amorphous Al2O3 with 7.2 OH per nm², reaction O-H* + HfCp2Cl2 → O-Hf(C5H5)2Cl* + HCl (HfCp2Cl2 = dichlorobis(cyclopentadienyl)hafnium), 1.11 nm² cell, gas at 10 Pa by transition-state theory on r²SCAN+rVV10 (remark: not checked against measurements; one patch of a glass that a learned potential made; the slab has a lower form; with estimated vibrations) → Arrhenius activation energy for desorption of the gaseous product at 250 °C 0.23 eV, log10 of the pre-exponential factor for product desorption in s⁻¹ at 250 °C 14.7, base-10 logarithm of the product desorption rate constant in s⁻¹ at 250 °C 12.5
a-SiO₂ with an OH site density of 4.1 sites/nm², reaction [C4H9O3P]H* + Ru(EtCp)(dmpd) → [C4H9O3P]Ru(EtCp)* + Hdmpd (Ru(EtCp)(dmpd) = (2,4-dimethylpentadienyl)(ethylcyclopentadienyl)ruthenium) at a full inhibitor layer of butylphosphonic acid (bound by BuPO3H2 + OH* → PC4H10O3* + H2O; 3.4 per nm²), less one molecule per cell,, surface cell area 1.45 nm², p = 10 Pa by transition-state theory on ωB97M-V//r²SCAN+rVV10 (remark: not checked against measurements; one patch of a glass that a learned potential made; the slab has a lower form; with estimated vibrations) → Arrhenius activation energy for desorption of the gaseous product at 250 °C 1.65 eV, base-10 logarithm of the product desorption rate constant in s⁻¹ at 250 °C 3.7
a-HfO₂ with an OH site density of 6.7 sites/nm², reaction C5H13O3Si* + H* → C5H14O3Si at a full inhibitor layer of trimethoxy(propyl)silane (bound by Si(nPr)(OMe)3 + H* → SiC5H13O2* + CH4O; 2.5 per nm²), 1.19 nm² of surface per supercell by transition-state theory on optB88-vdW//r²SCAN+rVV10 (remark: r2SCAN+rVV10 missed its lab check on layers' densities and losses; one patch of a glass that a learned potential made) → Arrhenius activation energy for desorption of the gaseous product at 250 °C 1.16 eV, base-10 logarithm of the product desorption rate constant in s⁻¹ at 250 °C 8.8
amorphous Si₃N₄ with 4.3 NH₂ and 4.3 NH per 100 Å² of surface, reaction C5H9O2* + H* → tBuCOOH at a full inhibitor layer of pivalic acid (bound by tBuCOOH + NH2* → C5H9O2* + NH3; 3.4 per nm²), 1.16 nm² of surface per supercell by transition-state theory on ωB97M-V//r²SCAN+rVV10 (remark: r2SCAN+rVV10 missed its lab check on layers' densities and losses; its edge-sharing tetrahedra may be unusually reactive; one patch of a glass that a learned potential made; the slab has a lower form) → Arrhenius activation energy for desorption of the gaseous product at 250 °C 2.29 eV, base-10 logarithm of the product desorption rate constant in s⁻¹ at 250 °C -2.6